Calculated properties

Calculations on C interstitial near the 4H-SiC(11-20)/nitrided SiO2 interface (7.3 Å into the 4H-SiC from interface 2, bonded to 1 C + 2 Si at charge +2, bonded to 1 C + 3 Si at charge -2, Fermi level at the VBM of 4H-SiC, against graphite) with r²SCAN (remark: one site in one model; not checked against measurements) yield a defect formation energy in charge state +2 of 4.69 eV, a defect formation energy in charge state +1 of 5.24 eV, a defect formation energy in charge state 0 of 6.37 eV, a defect formation energy in charge state -1 of 8.65 eV and a defect formation energy in charge state -2 of 11.10 eV.
With RPBE//rev-vdW-DF2, we obtain for CH3O adsorbed on the Mo(110) surface precovered with 8.9 × 10^14 Cl atoms/cm² (slab area 1.12 × 10⁻¹⁴ cm² per cell) (remark: the same calculation in rev-vdW-DF2 missed its lab check on clean surfaces; the layer rearranges into a higher form than its reference, and a lower one may exist) an E_form (ref. CH4(g), H2O(g), H2(g)) of 1.74 eV and an adsorption energy relative to that on the clean surface (positive = destabilized) of 1.43 eV.